First-principles data

Cs2VOF5 (No. 107) by HLE17 => calculated smallest direct gap 2.744 eV